Relaxed structures from a DFT study of B at the coincidence interface of Ru(0001) with β-Si3N4(0001)

They can include metastable forms and reference structures, such as a clean host or a free molecule. Learned potentials proposed many of the starting structures, and made any amorphous part.

A periodic cell (BN96Ru150Si72), relaxed in r2SCAN with the first 67 atoms held:
319
Lattice="13.5215 0 0 -6.7608 11.71 0 0 0 24.551" pbc="T T T"
Ru 2.24 0.791 0.638
Ru 4.955 5.45 0.638
Ru -3.128 5.488 0.618
Ru -0.438 5.472 0.638
Ru 6.314 7.772 0.618
Ru -3.189 10.163 0.618
Ru 4.944 0.763 0.735
Ru -0.457 0.888 0.662
Ru -1.814 3.144 0.735
Ru 6.22 3.066 0.662
Ru 9.002 3.11 0.68
Ru 7.588 5.405 0.707
Ru -1.715 7.775 0.707
Ru 0.995 7.759 0.662
Ru 3.627 7.806 0.735
Ru -0.434 10.147 0.68
Ru -5.877 10.243 0.707
Ru 4.95 10.166 0.68
Ru 7.614 0.785 0.839
Ru 10.392 0.82 0.839
Ru 3.578 3.05 0.823
Ru 0.849 3.183 0.823
Ru 2.329 5.48 0.823
Ru -4.508 7.808 0.788
Ru 2.273 10.108 0.839
N 11.282 1.07 21.818
N 2.063 1.39 21.819
N 6.953 1.432 21.818
N 4.525 4.998 21.819
N 0.169 5.326 21.819
N 8.827 5.316 21.804
N -2.257 8.893 21.804
N 2.044 9.211 21.818
N 6.948 9.215 21.804
Si 9.543 3.704 21.879
Si -1.563 5.524 21.944
Si 5.563 6.399 21.944
Si 5.194 9.401 21.879
Si -1.219 10.318 21.879
Si -4.003 11.5 21.944
N 4.497 0.027 22.009
Si 5.221 1.648 21.953
Si -1.186 2.462 21.953
N -2.228 3.9 22.009
Si 2.723 7.603 21.953
N 4.488 7.787 22.009
N 9.013 0.001 23.216
Si 10.805 0.17 23.215
Si 7.971 1.469 23.215
N 8.974 2.833 23.203
N 2.252 3.904 23.213
Si 8.375 6.158 23.232
N -4.508 7.808 23.184
Si -2.761 8.08 23.232
Si 7.904 9.185 23.232
Si 1.502 10.075 23.215
N -0.181 10.261 23.203
N 4.724 10.329 23.203
Si 1.597 2.174 23.281
Si 4.079 4.202 23.281
Si 1.082 5.337 23.281
N -0.166 2.264 23.372
N 4.882 2.631 23.372
N -2.109 6.414 23.38
N 6.606 6.427 23.38
N 2.041 6.818 23.372
N -4.501 10.583 23.38
Ru 10.34 3.919 2.735
Ru 4.984 8.601 2.735
Ru -1.806 10.899 2.734
Ru 0.914 1.54 2.778
Ru 3.596 1.507 2.806
Ru 6.288 1.569 2.788
Ru 11.735 1.578 2.787
Ru -0.493 3.938 2.807
Ru 2.253 3.904 2.819
Ru 4.967 3.923 2.779
Ru 7.649 3.889 2.76
Ru -1.827 6.234 2.842
Ru 0.878 6.243 2.778
Ru 9.011 6.201 2.756
Ru 3.657 6.263 2.808
Ru 6.312 6.268 2.841
Ru -3.116 8.607 2.756
Ru -0.431 8.586 2.761
Ru 2.257 8.565 2.784
Ru 7.624 8.612 2.756
Ru -4.488 10.915 2.841
Ru 6.3 10.946 2.762
Ru 8.993 1.58 2.862
Ru 0.894 10.902 2.862
Ru 3.633 10.938 2.861
Ru 2.249 0.775 4.907
Ru 4.959 0.77 4.934
Ru 7.647 0.774 4.93
Ru 10.367 0.791 4.933
Ru 13.066 0.78 4.924
Ru 0.885 3.113 4.923
Ru 3.615 3.112 4.927
Ru 6.308 3.117 4.928
Ru 9.014 3.139 4.921
Ru 11.705 3.119 4.933
Ru -0.455 5.466 4.908
Ru 2.252 5.476 4.925
Ru 4.961 5.46 4.909
Ru 7.664 5.455 4.903
Ru 10.355 5.451 4.919
Ru -1.804 7.812 4.899
Ru 0.901 7.804 4.924
Ru 3.608 7.813 4.93
Ru 6.302 7.815 4.919
Ru 9.011 7.804 4.902
Ru -3.147 10.142 4.918
Ru -0.472 10.138 4.923
Ru 2.259 10.133 4.931
Ru 4.973 10.131 4.922
Ru 7.648 10.146 4.903
Ru 2.252 3.9 7.044
Ru 9.018 6.258 7.043
Ru -3.173 8.578 7.042
Ru 7.672 8.571 7.043
Ru 11.736 1.544 7.09
Ru 0.898 1.562 7.091
Ru 3.608 1.576 7.094
Ru 6.312 1.577 7.092
Ru 9.019 1.559 7.087
Ru -0.437 3.886 7.092
Ru 4.954 3.895 7.086
Ru 7.665 3.897 7.057
Ru 10.373 3.882 7.068
Ru -1.803 6.248 7.074
Ru 0.905 6.241 7.086
Ru 3.588 6.234 7.092
Ru 6.315 6.239 7.078
Ru -0.455 8.587 7.063
Ru 2.235 8.571 7.087
Ru 4.939 8.584 7.071
Ru -4.518 10.924 7.077
Ru -1.802 10.941 7.056
Ru 0.892 10.923 7.084
Ru 3.605 10.92 7.079
Ru 6.302 10.923 7.063
Ru 7.724 5.452 9.149
Ru 10.351 5.462 9.146
Ru -1.834 7.85 9.148
Ru 6.317 7.811 9.147
Ru -3.166 10.128 9.144
Ru 13.092 0.74 9.246
Ru 2.246 0.795 9.162
Ru 4.966 0.847 9.212
Ru 7.675 0.776 9.204
Ru 10.363 0.76 9.205
Ru -1.75 3.076 9.202
Ru 9.01 3.114 9.184
Ru 6.328 3.159 9.246
Ru 4.938 5.442 9.158
Ru -0.432 5.451 9.159
Ru 0.862 7.8 9.242
Ru 3.538 7.766 9.211
Ru 9.008 7.801 9.23
Ru -0.472 10.135 9.179
Ru 2.244 10.129 9.182
Ru 4.949 10.143 9.209
Ru 7.617 10.092 9.151
Ru 0.899 3.083 9.261
Ru 3.633 3.136 9.256
Ru 2.222 5.474 9.261
Ru -1.842 6.262 11.11
Ru 6.366 6.258 11.107
Ru -4.52 10.872 11.115
Ru 10.491 3.892 11.211
Ru 4.895 8.464 11.22
Ru -1.891 11.03 11.199
Ru 11.711 1.417 11.269
Ru 9.042 1.511 11.299
Ru 6.4 1.662 11.281
Ru 2.253 3.896 11.254
Ru 7.69 3.994 11.322
Ru 9.044 6.183 11.308
Ru -3.12 8.628 11.305
Ru -0.551 8.553 11.31
Ru 2.13 8.647 11.288
Ru 7.597 8.588 11.308
Ru 0.893 10.918 11.269
Ru 3.551 10.912 11.252
Ru 6.373 10.855 11.326
Ru 0.967 1.499 11.36
Ru 3.558 1.648 11.371
Ru -0.344 3.891 11.38
Ru 4.979 3.981 11.359
Ru 0.824 6.212 11.354
Ru 3.545 6.153 11.379
B 8.06 0.382 12.923
N 2.13 1.375 13.225
N 4.531 5.026 13.221
N 0.164 5.279 13.225
N 8.687 5.27 13.235
N -2.121 8.769 13.21
N 7.005 9.378 13.229
N 11.358 1.211 13.314
Si 5.153 1.519 13.294
Si -1.178 2.611 13.312
Si 9.388 3.699 13.307
Si -1.574 5.575 13.28
Si 5.654 6.38 13.279
Si 2.89 7.521 13.327
N 2.187 9.078 13.344
Si 5.294 9.531 13.299
Si -1.08 10.148 13.273
Si -4.006 11.439 13.276
N -2.197 11.545 13.347
N 6.938 1.271 13.441
N 11.15 3.96 13.362
N 4.653 7.871 13.361
N 8.923 0.049 14.372
N 2.284 3.888 14.52
Si 10.804 0.264 14.584
Si 1.588 2.284 14.613
Si 4.022 4.103 14.607
Si 1.223 5.285 14.617
Si 8.299 6.205 14.638
N -4.493 7.81 14.567
Si -2.736 7.975 14.622
Si 8.006 9.247 14.63
Si 1.566 9.997 14.614
N -0.157 2.518 14.724
N 4.755 2.482 14.697
N -2.03 6.391 14.74
N 6.575 6.377 14.749
N 2.288 6.683 14.731
N -0.16 10.182 14.729
N 4.722 10.364 14.702
N -4.487 10.643 14.74
Si 7.919 1.525 14.817
N 8.954 2.88 14.771
N 11.246 1.059 16.09
N 2.043 1.432 16.097
Si -1.197 2.477 16.131
N -2.236 3.905 16.123
N 4.528 4.928 16.094
N 0.243 5.34 16.094
N 8.801 5.352 16.109
Si -1.513 5.521 16.142
Si 5.551 6.377 16.141
Si 2.759 7.609 16.139
N 4.512 7.814 16.109
N -2.248 8.841 16.09
N 2.057 9.242 16.114
N 6.99 9.258 16.083
Si 5.23 9.436 16.112
Si -1.207 10.258 16.121
Si -3.996 11.527 16.14
N -2.233 11.708 16.111
N 6.962 1.464 16.215
Si 5.203 1.62 16.159
Si 9.53 3.756 16.163
N 9.014 0.011 17.493
Si 10.778 0.194 17.529
Si 1.544 2.287 17.536
N 2.255 3.907 17.52
Si 4.009 4.098 17.539
Si 1.218 5.335 17.538
Si 8.299 6.206 17.54
N -4.507 7.817 17.523
Si -2.749 7.995 17.527
Si 7.975 9.245 17.526
Si 1.538 10.094 17.538
N 4.748 10.296 17.547
Si 7.984 1.446 17.607
N -0.219 2.445 17.574
N 4.725 2.483 17.589
N 9.013 2.881 17.58
N -2.005 6.387 17.576
N 6.537 6.365 17.581
N 2.245 6.775 17.58
N -0.22 10.262 17.556
N -4.514 10.683 17.576
N 4.507 0.004 19.029
N 11.285 1.037 18.972
N 2.019 1.425 18.982
N 6.98 1.459 19.013
Si 5.214 1.622 19.036
Si -1.204 2.477 19.023
Si 9.524 3.73 19.011
N -2.242 3.911 19.034
N 4.521 4.943 18.982
N 8.782 5.335 18.975
N 0.228 5.353 18.98
Si -1.53 5.527 19.023
Si 5.549 6.383 19.023
Si 2.75 7.62 19.026
N 4.508 7.809 19.026
N -2.239 8.844 18.966
N 2.017 9.233 18.978
N 6.985 9.261 18.964
Si 5.224 9.425 18.987
Si -1.213 10.285 18.992
Si -4.011 11.525 19.022
N 9.016 0.003 20.429
Si 10.78 0.183 20.406
Si 7.982 1.44 20.428
Si 1.54 2.287 20.419
N 9.023 2.868 20.426
N 2.252 3.906 20.439
Si 4.009 4.098 20.42
Si 1.209 5.334 20.419
Si 8.297 6.201 20.404
N -4.508 7.812 20.418
Si -2.753 7.995 20.398
Si 7.975 9.238 20.398
Si 1.529 10.095 20.41
N -0.23 10.282 20.419
N 4.735 10.276 20.416
N -0.216 2.46 20.467
N 4.732 2.489 20.473
N -2.027 6.385 20.465
N 6.54 6.377 20.466
N 2.24 6.767 20.467
N -4.512 10.669 20.464

A periodic cell (BN96Ru150Si72), relaxed in r2SCAN with the first 67 atoms held:
319
Lattice="13.5215 0 0 -6.7608 11.71 0 0 0 24.551" pbc="T T T"
Ru 2.24 0.791 0.638
Ru 4.955 5.45 0.638
Ru -3.128 5.488 0.618
Ru -0.438 5.472 0.638
Ru 6.314 7.772 0.618
Ru -3.189 10.163 0.618
Ru 4.944 0.763 0.735
Ru -0.457 0.888 0.662
Ru -1.814 3.144 0.735
Ru 6.22 3.066 0.662
Ru 9.002 3.11 0.68
Ru 7.588 5.405 0.707
Ru -1.715 7.775 0.707
Ru 0.995 7.759 0.662
Ru 3.627 7.806 0.735
Ru -0.434 10.147 0.68
Ru -5.877 10.243 0.707
Ru 4.95 10.166 0.68
Ru 7.614 0.785 0.839
Ru 10.392 0.82 0.839
Ru 3.578 3.05 0.823
Ru 0.849 3.183 0.823
Ru 2.329 5.48 0.823
Ru -4.508 7.808 0.788
Ru 2.273 10.108 0.839
N 11.282 1.07 21.818
N 2.063 1.39 21.819
N 6.953 1.432 21.818
N 4.525 4.998 21.819
N 0.169 5.326 21.819
N 8.827 5.316 21.804
N -2.257 8.893 21.804
N 2.044 9.211 21.818
N 6.948 9.215 21.804
Si 9.543 3.704 21.879
Si -1.563 5.524 21.944
Si 5.563 6.399 21.944
Si 5.194 9.401 21.879
Si -1.219 10.318 21.879
Si -4.003 11.5 21.944
N 4.497 0.027 22.009
Si 5.221 1.648 21.953
Si -1.186 2.462 21.953
N -2.228 3.9 22.009
Si 2.723 7.603 21.953
N 4.488 7.787 22.009
N 9.013 0.001 23.216
Si 10.805 0.17 23.215
Si 7.971 1.469 23.215
N 8.974 2.833 23.203
N 2.252 3.904 23.213
Si 8.375 6.158 23.232
N -4.508 7.808 23.184
Si -2.761 8.08 23.232
Si 7.904 9.185 23.232
Si 1.502 10.075 23.215
N -0.181 10.261 23.203
N 4.724 10.329 23.203
Si 1.597 2.174 23.281
Si 4.079 4.202 23.281
Si 1.082 5.337 23.281
N -0.166 2.264 23.372
N 4.882 2.631 23.372
N -2.109 6.414 23.38
N 6.606 6.427 23.38
N 2.041 6.818 23.372
N -4.501 10.583 23.38
Ru 10.338 3.918 2.737
Ru 4.983 8.601 2.733
Ru -1.809 10.9 2.735
Ru 0.91 1.541 2.785
Ru 3.59 1.508 2.806
Ru 6.284 1.568 2.787
Ru 11.73 1.577 2.789
Ru -0.497 3.939 2.802
Ru 2.25 3.902 2.82
Ru 4.962 3.924 2.78
Ru 7.646 3.889 2.76
Ru -1.831 6.234 2.841
Ru 0.874 6.244 2.778
Ru 9.007 6.201 2.756
Ru 3.652 6.263 2.808
Ru 6.308 6.269 2.842
Ru -3.12 8.607 2.756
Ru -0.435 8.587 2.762
Ru 2.254 8.566 2.784
Ru 7.62 8.611 2.756
Ru -4.492 10.916 2.839
Ru 6.296 10.945 2.768
Ru 8.99 1.581 2.862
Ru 0.889 10.901 2.86
Ru 3.631 10.939 2.86
Ru 2.239 0.776 4.915
Ru 4.95 0.769 4.934
Ru 7.632 0.776 4.928
Ru 10.357 0.793 4.938
Ru 13.056 0.778 4.922
Ru 0.878 3.113 4.929
Ru 3.605 3.111 4.933
Ru 6.297 3.117 4.925
Ru 9.004 3.142 4.918
Ru 11.695 3.121 4.939
Ru -0.463 5.468 4.906
Ru 2.243 5.476 4.923
Ru 4.951 5.461 4.91
Ru 7.655 5.455 4.903
Ru 10.346 5.452 4.917
Ru -1.81 7.814 4.899
Ru 0.893 7.804 4.924
Ru 3.599 7.812 4.931
Ru 6.295 7.815 4.925
Ru 9.005 7.803 4.902
Ru -3.152 10.142 4.918
Ru -0.482 10.139 4.921
Ru 2.249 10.132 4.925
Ru 4.964 10.131 4.927
Ru 7.642 10.145 4.91
Ru 2.237 3.899 7.047
Ru 9.005 6.257 7.04
Ru -3.182 8.583 7.044
Ru 7.661 8.571 7.044
Ru 11.72 1.544 7.082
Ru 0.886 1.562 7.099
Ru 3.584 1.576 7.098
Ru 6.291 1.58 7.087
Ru 8.999 1.559 7.078
Ru -0.446 3.893 7.077
Ru 4.935 3.894 7.089
Ru 7.652 3.898 7.059
Ru 10.358 3.885 7.07
Ru 0.896 6.243 7.086
Ru 3.572 6.235 7.091
Ru 6.302 6.236 7.079
Ru -1.816 6.253 7.073
Ru -0.469 8.593 7.063
Ru 2.222 8.575 7.084
Ru 4.926 8.583 7.067
Ru -4.523 10.93 7.065
Ru -1.813 10.939 7.072
Ru 0.88 10.927 7.079
Ru 3.589 10.913 7.065
Ru 6.289 10.913 7.07
Ru -0.449 5.462 9.148
Ru 7.709 5.452 9.148
Ru 10.331 5.464 9.143
Ru 6.305 7.812 9.144
Ru 7.613 10.089 9.129
Ru 13.063 0.734 9.214
Ru 2.215 0.801 9.172
Ru 4.929 0.846 9.21
Ru 7.633 0.787 9.195
Ru 10.331 0.759 9.193
Ru -1.765 3.1 9.186
Ru 8.993 3.106 9.194
Ru 6.3 3.155 9.241
Ru 4.913 5.441 9.156
Ru 0.841 7.805 9.241
Ru 3.519 7.766 9.209
Ru 9.001 7.799 9.224
Ru -1.847 7.862 9.151
Ru -3.182 10.133 9.151
Ru 2.213 10.14 9.201
Ru 4.936 10.147 9.217
Ru -0.468 10.152 9.206
Ru 0.872 3.066 9.273
Ru 3.605 3.126 9.268
Ru 2.202 5.474 9.259
Ru 6.341 6.248 11.099
Ru -1.858 6.27 11.106
Ru -4.547 10.883 11.128
Ru 8.99 1.514 11.24
Ru 11.616 1.512 11.225
Ru 10.467 3.903 11.216
Ru 4.876 8.451 11.207
Ru 3.502 10.924 11.244
Ru -1.909 11.037 11.216
Ru 6.387 1.639 11.274
Ru 2.221 3.887 11.259
Ru 7.672 3.99 11.305
Ru 0.814 6.232 11.346
Ru 9.016 6.187 11.306
Ru 7.606 8.543 11.298
Ru -3.145 8.645 11.312
Ru -0.569 8.572 11.326
Ru 2.111 8.65 11.28
Ru 0.902 10.978 11.26
Ru 3.511 1.654 11.409
Ru -0.371 3.941 11.361
Ru 4.953 3.981 11.354
Ru 3.524 6.145 11.383
Ru 6.321 10.739 11.461
Ru 0.86 1.518 11.576
B 12.748 0.551 12.677
N 4.525 5.041 13.221
N 0.162 5.313 13.228
N 8.689 5.286 13.237
N -2.128 8.774 13.219
N 7.028 9.307 13.227
N 2.164 1.403 13.267
N 6.839 1.378 13.318
Si 5.125 1.547 13.327
Si -1.06 2.727 13.332
Si 9.401 3.727 13.306
Si -1.575 5.603 13.28
Si 5.648 6.393 13.279
Si 2.881 7.564 13.319
N 2.199 9.143 13.314
Si 5.315 9.531 13.325
Si -1.115 10.168 13.297
Si -4.018 11.445 13.29
N 11.653 1.135 13.433
N 11.17 3.969 13.377
N 4.647 7.89 13.354
N -2.228 11.557 13.364
N 9.068 0.024 14.537
N 2.289 3.93 14.53
Si 7.941 1.401 14.617
Si 4.022 4.128 14.616
Si 1.222 5.318 14.622
Si 8.3 6.208 14.642
N -4.482 7.808 14.585
Si -2.73 7.981 14.636
Si 8.019 9.239 14.646
Si 1.632 10.076 14.619
Si 10.804 0.237 14.705
Si 1.626 2.324 14.658
N 4.691 2.498 14.721
N 8.986 2.82 14.705
N -2.029 6.399 14.747
N 6.575 6.391 14.744
N 2.281 6.723 14.72
N -0.123 10.236 14.704
N 4.769 10.357 14.735
N -0.108 2.611 14.784
N -4.502 10.652 14.753
N 4.54 0.006 16.109
N 11.307 1.073 16.144
N 2.053 1.438 16.121
N 6.998 1.43 16.107
Si 5.243 1.629 16.139
Si 9.522 3.717 16.121
N -2.236 3.908 16.123
N 4.535 4.945 16.099
N 8.796 5.328 16.095
N 0.247 5.363 16.1
Si -1.513 5.524 16.146
Si 5.558 6.385 16.144
Si 2.762 7.624 16.141
N 4.519 7.817 16.118
N -2.223 8.853 16.088
N 2.068 9.246 16.113
N 7.004 9.245 16.097
Si 5.248 9.428 16.138
Si -1.177 10.28 16.112
Si -1.169 2.507 16.167
Si -3.981 11.533 16.152
N 9.035 0.008 17.527
Si 7.985 1.432 17.538
N 2.27 3.913 17.524
Si 4.028 4.098 17.537
Si 1.227 5.342 17.541
Si 8.312 6.194 17.531
N -4.49 7.81 17.52
Si -2.733 8.001 17.526
Si 7.991 9.238 17.535
Si 1.56 10.098 17.539
Si 10.792 0.2 17.562
Si 1.559 2.296 17.557
N -0.199 2.471 17.607
N 4.759 2.489 17.577
N 9.015 2.87 17.554
N -2.001 6.39 17.579
N 6.549 6.367 17.581
N 2.254 6.778 17.58
N -0.202 10.268 17.554
N 4.763 10.298 17.564
N -4.503 10.681 17.583
N 4.516 0.006 19.027
N 11.299 1.042 18.996
N 2.031 1.426 18.994
N 6.993 1.454 18.977
Si 5.231 1.624 19.024
Si -1.197 2.484 19.041
Si 9.523 3.719 18.993
N -2.241 3.91 19.033
N 4.531 4.943 18.983
N 8.786 5.328 18.97
N 0.232 5.356 18.982
Si -1.528 5.526 19.023
Si 5.559 6.382 19.023
Si 2.758 7.62 19.028
N 4.517 7.807 19.031
N -2.229 8.847 18.967
N 2.025 9.23 18.982
N 6.995 9.256 18.969
Si 5.233 9.423 18.997
Si -1.202 10.289 18.988
Si -4 11.526 19.028
N 9.017 0.002 20.438
Si 10.779 0.181 20.414
Si 7.98 1.439 20.41
Si 1.545 2.291 20.425
N 9.022 2.868 20.419
N 2.258 3.908 20.442
Si 4.017 4.097 20.417
Si 1.213 5.335 20.42
Si 8.302 6.197 20.399
N -4.502 7.809 20.417
Si -2.747 7.996 20.396
Si 7.981 9.235 20.401
Si 1.531 10.095 20.41
N -0.227 10.283 20.421
N 4.737 10.276 20.422
N -0.209 2.468 20.48
N 4.742 2.488 20.467
N -2.025 6.385 20.465
N 6.545 6.376 20.468
N 2.244 6.766 20.469
N -4.507 10.667 20.467

A periodic cell (BN96Ru150Si72), relaxed in r2SCAN with the first 67 atoms held:
319
Lattice="13.5215 0 0 -6.7608 11.71 0 0 0 24.551" pbc="T T T"
Ru 2.24 0.791 0.638
Ru 4.955 5.45 0.638
Ru -3.128 5.488 0.618
Ru -0.438 5.472 0.638
Ru 6.314 7.772 0.618
Ru -3.189 10.163 0.618
Ru 4.944 0.763 0.735
Ru -0.457 0.888 0.662
Ru -1.814 3.144 0.735
Ru 6.22 3.066 0.662
Ru 9.002 3.11 0.68
Ru 7.588 5.405 0.707
Ru -1.715 7.775 0.707
Ru 0.995 7.759 0.662
Ru 3.627 7.806 0.735
Ru -0.434 10.147 0.68
Ru -5.877 10.243 0.707
Ru 4.95 10.166 0.68
Ru 7.614 0.785 0.839
Ru 10.392 0.82 0.839
Ru 3.578 3.05 0.823
Ru 0.849 3.183 0.823
Ru 2.329 5.48 0.823
Ru -4.508 7.808 0.788
Ru 2.273 10.108 0.839
N 11.282 1.07 21.818
N 2.063 1.39 21.819
N 6.953 1.432 21.818
N 4.525 4.998 21.819
N 0.169 5.326 21.819
N 8.827 5.316 21.804
N -2.257 8.893 21.804
N 2.044 9.211 21.818
N 6.948 9.215 21.804
Si 9.543 3.704 21.879
Si -1.563 5.524 21.944
Si 5.563 6.399 21.944
Si 5.194 9.401 21.879
Si -1.219 10.318 21.879
Si -4.003 11.5 21.944
N 4.497 0.027 22.009
Si 5.221 1.648 21.953
Si -1.186 2.462 21.953
N -2.228 3.9 22.009
Si 2.723 7.603 21.953
N 4.488 7.787 22.009
N 9.013 0.001 23.216
Si 10.805 0.17 23.215
Si 7.971 1.469 23.215
N 8.974 2.833 23.203
N 2.252 3.904 23.213
Si 8.375 6.158 23.232
N -4.508 7.808 23.184
Si -2.761 8.08 23.232
Si 7.904 9.185 23.232
Si 1.502 10.075 23.215
N -0.181 10.261 23.203
N 4.724 10.329 23.203
Si 1.597 2.174 23.281
Si 4.079 4.202 23.281
Si 1.082 5.337 23.281
N -0.166 2.264 23.372
N 4.882 2.631 23.372
N -2.109 6.414 23.38
N 6.606 6.427 23.38
N 2.041 6.818 23.372
N -4.501 10.583 23.38
Ru 10.348 3.923 2.734
Ru 4.993 8.604 2.735
Ru -1.796 10.901 2.733
Ru 0.924 1.542 2.776
Ru 3.603 1.51 2.8
Ru 6.299 1.572 2.782
Ru 11.744 1.58 2.785
Ru -0.486 3.941 2.803
Ru 2.261 3.905 2.817
Ru 4.977 3.93 2.77
Ru 7.66 3.892 2.76
Ru -1.817 6.236 2.842
Ru 0.885 6.247 2.775
Ru 9.022 6.205 2.755
Ru 3.668 6.267 2.802
Ru 6.323 6.274 2.838
Ru -3.109 8.607 2.754
Ru -0.423 8.587 2.759
Ru 2.268 8.568 2.782
Ru 7.634 8.615 2.754
Ru -4.479 10.918 2.836
Ru 6.309 10.949 2.761
Ru 9.004 1.585 2.86
Ru 0.905 10.903 2.857
Ru 3.643 10.941 2.858
Ru -0.436 0.785 4.922
Ru 2.268 0.78 4.906
Ru 4.981 0.771 4.919
Ru 7.669 0.778 4.925
Ru 10.388 0.796 4.926
Ru -1.798 3.125 4.93
Ru 0.904 3.118 4.917
Ru 3.634 3.118 4.915
Ru 6.329 3.126 4.91
Ru 9.032 3.148 4.918
Ru -3.151 5.456 4.921
Ru -0.437 5.473 4.905
Ru 2.271 5.483 4.914
Ru 4.978 5.471 4.904
Ru 7.683 5.461 4.9
Ru -4.492 7.809 4.903
Ru -1.784 7.816 4.898
Ru 0.92 7.809 4.919
Ru 3.628 7.82 4.929
Ru 6.323 7.823 4.916
Ru -3.127 10.145 4.908
Ru -0.451 10.139 4.912
Ru 2.28 10.138 4.924
Ru 4.991 10.138 4.918
Ru -5.853 10.15 4.899
Ru 2.277 3.912 7.035
Ru 9.045 6.267 7.046
Ru -3.143 8.588 7.041
Ru 7.702 8.584 7.045
Ru -1.766 10.93 7.048
Ru 0.928 1.574 7.079
Ru 3.647 1.586 7.065
Ru 6.363 1.599 7.054
Ru 9.055 1.568 7.079
Ru 11.765 1.558 7.08
Ru -0.417 3.896 7.08
Ru 5 3.916 7.063
Ru 7.698 3.905 7.064
Ru 10.402 3.892 7.068
Ru 0.924 6.249 7.073
Ru 3.622 6.246 7.076
Ru -1.777 6.256 7.076
Ru 6.347 6.25 7.074
Ru -0.425 8.594 7.053
Ru 2.263 8.585 7.083
Ru 4.973 8.593 7.067
Ru -4.487 10.923 7.068
Ru 0.932 10.934 7.07
Ru 3.634 10.929 7.08
Ru 6.335 10.926 7.059
Ru 2.296 0.793 9.128
Ru 5.054 0.795 9.095
Ru -3.143 5.469 9.148
Ru -1.797 7.863 9.149
Ru -3.118 10.135 9.14
Ru -0.406 0.736 9.223
Ru 7.717 0.796 9.202
Ru 10.417 0.773 9.207
Ru -1.711 3.084 9.21
Ru 0.939 3.108 9.246
Ru 9.051 3.113 9.21
Ru 3.67 3.177 9.188
Ru 6.365 3.158 9.232
Ru -0.395 5.454 9.154
Ru 2.247 5.488 9.186
Ru 4.977 5.469 9.153
Ru 7.752 5.46 9.152
Ru -4.476 7.81 9.238
Ru 0.895 7.798 9.234
Ru 3.572 7.783 9.197
Ru 6.355 7.822 9.151
Ru -0.41 10.148 9.189
Ru 2.278 10.147 9.205
Ru 7.666 10.104 9.156
Ru 4.981 10.152 9.201
Ru -1.809 6.277 11.106
Ru 6.392 6.273 11.12
Ru -4.478 10.899 11.119
Ru 3.791 1.654 11.159
Ru 10.528 3.913 11.222
Ru 4.92 8.466 11.217
Ru -1.816 11.024 11.207
Ru 0.976 10.975 11.242
Ru 11.764 1.423 11.285
Ru 0.947 1.482 11.28
Ru 9.094 1.504 11.261
Ru 6.476 1.618 11.268
Ru 2.307 3.855 11.268
Ru 5.012 4.024 11.32
Ru 7.717 4.001 11.332
Ru 3.56 6.152 11.349
Ru 9.069 6.191 11.307
Ru -3.076 8.641 11.307
Ru -0.499 8.552 11.289
Ru 7.627 8.603 11.315
Ru 2.157 8.65 11.273
Ru 3.591 10.934 11.261
Ru 6.411 10.857 11.314
Ru -0.312 3.894 11.415
Ru 0.857 6.198 11.35
B 2.519 2.224 12.565
N 4.472 5.017 13.23
N 0.137 5.285 13.232
N 8.645 5.289 13.217
N 6.984 9.372 13.236
N 11.3 1.219 13.329
N 6.775 1.403 13.315
Si 5.064 1.561 13.303
Si 9.354 3.724 13.304
Si -1.598 5.598 13.287
Si 5.594 6.372 13.278
Si 2.837 7.553 13.32
N -2.216 8.782 13.252
N 2.12 9.114 13.317
Si 5.273 9.537 13.309
Si -1.215 10.167 13.316
Si -4.089 11.424 13.324
Si -1.245 2.631 13.355
N 11.111 3.989 13.368
N 4.608 7.879 13.351
N -2.302 11.584 13.355
N 1.96 1.357 13.523
N 8.982 0.006 14.541
Si 10.737 0.262 14.629
Si 7.882 1.396 14.618
N 2.208 3.892 14.627
Si 3.957 4.116 14.64
Si 1.17 5.309 14.638
Si 8.241 6.2 14.635
N 8.975 7.797 14.592
Si 1.563 10.069 14.617
N 4.632 2.49 14.72
N 8.902 2.835 14.705
N 6.519 6.375 14.742
N 2.244 6.7 14.72
Si -2.796 7.972 14.655
Si 7.959 9.233 14.657
N -0.196 10.234 14.7
N 4.719 10.37 14.71
Si 1.449 2.324 14.844
N -0.259 2.56 14.796
N -2.07 6.397 14.751
N -4.541 10.63 14.787
N 4.482 0.004 16.119
N 11.225 1.06 16.129
N 6.941 1.426 16.11
Si 5.191 1.625 16.139
Si 9.452 3.718 16.12
N 11.21 3.911 16.141
N 4.481 4.941 16.111
N 8.741 5.33 16.089
N 0.194 5.353 16.113
Si 5.508 6.384 16.146
Si 2.716 7.619 16.138
N 4.471 7.818 16.111
N -2.276 8.847 16.102
N 2.008 9.233 16.107
N 6.952 9.243 16.107
Si 5.195 9.439 16.122
Si -1.233 10.275 16.118
N 1.967 1.414 16.217
Si -1.279 2.491 16.194
Si -1.57 5.518 16.155
Si -4.034 11.519 16.182
N 8.984 -0.001 17.532
Si 7.939 1.425 17.536
Si 1.184 5.339 17.55
Si 8.269 6.193 17.528
N 8.99 7.806 17.526
Si -2.774 7.998 17.54
Si 7.948 9.23 17.541
Si 1.516 10.091 17.535
Si 10.739 0.192 17.55
Si 1.499 2.294 17.625
N -0.26 2.473 17.615
N 4.715 2.485 17.584
N 8.963 2.868 17.556
N 2.221 3.905 17.558
Si 3.984 4.093 17.551
N -2.042 6.387 17.59
N 6.508 6.366 17.578
N 2.217 6.771 17.58
N -0.245 10.264 17.552
N 4.718 10.294 17.561
N -4.539 10.665 17.608
N 4.487 0.004 19.034
N 11.262 1.037 18.99
N 1.997 1.416 19.03
N 6.962 1.45 18.983
Si 5.203 1.621 19.028
Si 9.488 3.716 18.99
N 11.245 3.909 19.044
N 4.504 4.941 18.989
N 8.755 5.326 18.964
N 0.202 5.356 18.993
Si -1.559 5.523 19.031
Si 5.532 6.38 19.025
Si 2.732 7.617 19.024
N 4.489 7.805 19.03
N -2.256 8.845 18.974
N 1.996 9.225 18.977
N 6.964 9.251 18.978
Si 5.203 9.421 18.994
Si -1.229 10.287 18.992
Si -4.027 11.518 19.042
Si -1.24 2.481 19.052
N 9.002 -0.001 20.441
Si 10.763 0.179 20.415
Si 7.966 1.437 20.406
Si 1.527 2.294 20.444
N 9.005 2.867 20.421
Si 4.002 4.095 20.424
Si 1.201 5.337 20.42
Si 8.288 6.194 20.398
N 9.006 7.806 20.419
Si -2.762 7.994 20.403
Si 7.968 9.231 20.4
Si 1.519 10.092 20.408
N -0.239 10.281 20.417
N 4.722 10.274 20.424
N -0.227 2.469 20.479
N 4.727 2.487 20.474
N 2.243 3.908 20.452
N -2.04 6.384 20.474
N 6.532 6.375 20.465
N 2.232 6.766 20.47
N -4.519 10.659 20.479
